| crystal | case | method | remark | core-level In 3d5/2 binding-energy shift (relative to In bonded to 3 C in gaseous InEt3) [eV] |
|---|---|---|---|---|
| amorphous InGaZnO4 with 6.9 OH groups/nm² | In atom (bonded to 3 C, and to O of the surface) of intact adsorbed InEt3, surface coverage 0.86 nm⁻² | PBEsol ΔSCF on r²SCAN+rVV10 geometries | not checked against measurements; one small patch, and a learned potential made the glass; the surface is metastable, as it has a lower form | -1.85 |